First-principles data

Within DFT-PBEsol, Mg3BeO4 (Cm) (remark: doubtful: the cell and its end members may not have kept one structure) is found to have an excess enthalpy over a mechanical mixture of P63mc BeO and P63mc MgO of 105.2 meV per atom.
MgBeO2 (Pmc21) was studied in PET-OMAD-S (machine-learned potential), where its excess enthalpy over a mechanical mixture of P63mc BeO and P63mc MgO equals 75.50 meV per atom.